Computed values

Task: estimate the SevenNet-0+D3(BJ) (machine-learned potential) result for W substituting for In in CuAu-ordered CuInS2 [P-4m2] (1 in 8).
Answer: substitution energy 1.25 eV

Task: estimate the PET-OMat-S (machine-learned potential) result for Ag-site Cu in SrMg9Ag2 [P6/mmm] (1 in every 12 substituted).
Answer: substitution energy 0.29 eV

Task: estimate the r²SCAN result for Hf-site La (8-fold site) in Hf5Ge3 [P63/mcm] (1 in every 20 substituted) (remark: doubtful).
Answer: substitution energy 2.23 eV

Q: What does r²SCAN give for Ge-site As (site 12 of 13) in SnGe13 [P1] (1 in every 26 substituted)?
A: The substitution energy is 0.63 eV.

Q: What does r2SCAN+rVV10 give for Be substituting for S in GaS [R-3m] (1 in 14)?
A: The substitution energy is 4.57 eV.

Task: estimate the r²SCAN result for Si-site Co in orthorhombic beryllium silicon nitride [Pna21] (1 in every 8 substituted).
Answer: substitution energy 6.14 eV

Q: What does PBEsol give for Cu-site Li in ZrRh2Cu [Fm-3m] (1 in every 8 substituted)?
A: The substitution energy is -0.46 eV.

Q: What does HSE06 give for Pb-site Ga in lead zirconate [Imma] (1 in every 8 substituted) (remark: doubtful: it includes the strain energy of another functional's geometry)?
A: The substitution energy is 1.55 eV.